Simulation summary

the C54 TiSi2(001) / 4 atomic planes of hcp Ti(0001) / bcc Mo(110) junction (bottom to top, 7:19:21 surface-cell matching, strain up to 2.9%, close-packed rows rotated by 11° then 0° from one crystal to the next, a < b < c) was studied in GGA-PBEsol (remark: the same calculation in r2SCAN missed its lab check; an idealized interface; a lower structure may exist), where its work of adhesion (between the lower TiSi2 and the Ti) equals 4.04 J/m² and its adhesion energy between the titanium layer and the upper molybdenum equals 5.06 J m-2.
the L12 Al3Sc(111) / Si-terminated fluorite NiSi2(111) junction (from bottom to top, interface supercell of 3:7 surface cells, strain no more than 0.3%, close-packed rows 11° off those of the crystal before) was studied in RPBE (remark: the same calculation in r2SCAN missed its lab check; an idealized interface), where its adhesion energy of NiSi₂ on Al₃Sc equals 1.48 J m-2.
Within GGA-PBEsol, the coincidence interface of Ru(0001) with Ti-terminated TiN(111) (16:13 lattice match, 13.9° rotation, strains of 0.3% and 0.3% in TiN) (remark: the same calculation in r2SCAN missed its lab check; an idealized interface) is found to have a work of adhesion of 5.34 J m-2.
the coincidence interface of tetragonal MoSi2(110) with two sheets of graphene (matched at 4:13 surface cells, rotated by 13.9°, graphene strained by 2.1% and 1.8%) was studied in r²SCAN (remark: this method missed its lab check; an idealized interface), where its work of adhesion equals 0.10 J m-2.
the MnP-type NiSi(010) / hcp Ti(0001) junction (from bottom to top, interface supercell of 1:4 surface cells, strain no more than 2.7%, close-packed rows 13° off those of the crystal before) was studied in r²SCAN (remark: this method missed its lab check; an idealized interface; a lower structure may exist), where its Ti-on-NiSi work of adhesion equals 4.45 J m-2.
Within r²SCAN+rVV10, the bcc Mo(110) / one sheet of graphene / fcc Cu(111) junction (layers listed bottom up, coincidence at 7:9:9 surface cells, strain ≤ 2.4%, successive twists 6° then 0° between close-packed directions, zigzag direction for the 2D sheet) (remark: the same calculation in r2SCAN missed its lab check; an idealized interface) is found to have a work of adhesion (between the lower Mo and the graphene) of 1.46 J/m² and a work of adhesion (between the graphene and the upper Cu) of 0.69 J/m².
Within RPBE, the Cu(111) (fcc)/OsAl(110) (CsCl-type) contact (from bottom to top, interface supercell of 12:5 surface cells, strain no more than 1.7%, close-packed rows 5° off those of the crystal before) (remark: the same calculation in r2SCAN missed its lab check; an idealized interface) is found to have a work of adhesion between bottom Cu and top OsAl of 2.73 J m-2.
the fcc Cu(111) / D022 Al3V(112) junction (from bottom to top, interface supercell of 19:4 surface cells, strain no more than 2%, close-packed rows 23° off those of the crystal before) was studied in GGA-PBEsol (remark: the same calculation in r2SCAN missed its lab check; an idealized interface), where its work of adhesion between bottom Cu and top Al₃V equals 2.91 J m-2.